DFT results

## CaAuAs [P63/mmc]
DFT-r2SCAN results
mass per unit volume: 7.72 g/cm³
energy above the convex hull of competing phases: -122 meV per atom
atomisation energy per atom: 3.78 eV/atom
DOS(EF): 0.03 per eV per atom

## monoclinic BaSr₃Zr₄O₁₂ [Pm]
DFT-r2SCAN results
mass per unit volume: 5.62 g/cm³
energy above the convex hull of competing phases: 9 meV per atom
atomisation energy per atom: 6.80 eV/atom

## monoclinic lanthanum metaborate [C2/c]
r2SCAN+rVV10 results
mass per unit volume: 4.25 g/cm³
atomisation energy per atom: 7.04 eV/atom
measured: density 4.2 g/cm³ (single crystal, X-ray density, X-ray diffraction)

## YIr2Si [P63/mmc]
r2SCAN+rVV10 results
mass per unit volume: 12.57 g/cm³
energy above the convex hull of competing phases: 43 meV per atom
atomisation energy per atom: 7.13 eV/atom
DOS(EF): 0.40 per eV per atom

## orthorhombic Ce₂Pd₉Sb₃ [Cmcm]
DFT-r2SCAN results
mass per unit volume: 10.13 g/cm³
energy above the convex hull of competing phases: -17 meV per atom
atomisation energy per atom: 4.49 eV/atom
DOS(EF): 0.51 per eV per atom

## tetragonal Ag₂CdGeTe₄ [I-4]
r2SCAN+rVV10 results
mass per unit volume: 5.96 g/cm³
energy above the convex hull of competing phases: 4 meV per atom
atomisation energy per atom: 2.87 eV/atom

## SrPdZn [Pnma], no spin
DFT-r2SCAN results
mass per unit volume: 6.47 g/cm³
atomisation energy per atom: 3.02 eV/atom
DOS(EF): 0.368 per eV per atom

## triclinic Cu₂ZnSiTeSe₃ [P1]
r2SCAN+rVV10 results
mass per unit volume: 5.49 g/cm³
energy above the convex hull of competing phases: 24 meV per atom
atomisation energy per atom: 3.57 eV/atom

## orthorhombic RbTiTaO₅ [Pnma]
DFT-r2SCAN results
mass per unit volume: 5.59 g/cm³
energy above the convex hull of competing phases: -11 meV per atom
atomisation energy per atom: 6.51 eV/atom

## La2BiN [P4/nmm]
r2SCAN+rVV10 results
mass per unit volume: 7.57 g/cm³
energy above the convex hull of competing phases: -47 meV per atom
atomisation energy per atom: 5.47 eV/atom
DOS(EF): 0.06 per eV per atom

## rhombohedral Ge₅Te₆ [R-3m]
r2SCAN+rVV10 results
mass per unit volume: 6.29 g/cm³
energy above the convex hull of competing phases: 24 meV per atom
atomisation energy per atom: 3.23 eV/atom
DOS(EF): 0.51 per eV per atom

## Y3GaS6 [Cmc21]
DFT-r2SCAN results
mass per unit volume: 3.83 g/cm³
energy above the convex hull of competing phases: -8 meV per atom
atomisation energy per atom: 5.31 eV/atom

## orthorhombic Ca₃Pd₄Ge₄ [Immm]
DFT-r2SCAN results
mass per unit volume: 6.20 g/cm³
energy above the convex hull of competing phases: 26 meV per atom
atomisation energy per atom: 4.25 eV/atom
DOS(EF): 0.41 per eV per atom

## tetragonal zinc thioaluminate [I-4]
r2SCAN+rVV10 results
mass per unit volume: 2.86 g/cm³
energy above the convex hull of competing phases: 21 meV per atom
atomisation energy per atom: 4.27 eV/atom
measured: ZnAl2S4 (wurtzite, P63mc): density 2.63 g/cm³ (prepared at 1100 C, pycnometry)

## PdGe32Si31 [P-43m]
DFT-r2SCAN results
mass per unit volume: 4.01 g/cm³
energy above the convex hull of competing phases: 47 meV per atom
atomisation energy per atom: 4.23 eV/atom
DOS(EF): 0.09 per eV per atom

## monoclinic TlTeS [P2₁/c]
r2SCAN+rVV10 results
mass per unit volume: 6.59 g/cm³
energy above the convex hull of competing phases: 95 meV per atom
atomisation energy per atom: 2.80 eV/atom